Simulation summary

Compound & Space group & Case & Theory & Remark & Result \\
\hline
monoclinic Si$_3$C$_2$Ge & Cm, #8 & - & AM05 & doubtful: it includes the strain energy of another functional's geometry & energy of formation 0.18 eV/atom \\
rhombohedral Co$_3$PdSi$_4$ & R3, #146 & at 4 GPa & DFT (PBEsol) & - & lattice constant a 6.287 Å; lattice constant c 7.832 Å; density 7.350 g/cm³; mean distance to the nearest neighbour 2.321 Å \\
Zn3S2Se & Cc & -1.6% uniaxial strain along [100] & HSE06@PBE & - & calculated smallest direct gap 3.188 eV \\
hexagonal Li$_2$MnCr$_3$O$_8$ & P6$_3$mc, #186 & in the Li$_2$MnV$_3$O$_8$ lattice & DFT (PBEsol) & - & density of states within about 0.4 eV of the Fermi level 0.367 states/eV per atom; spin polarisation near the Fermi level 98.71 %; largest spin moment on one atom 3.371 μB \\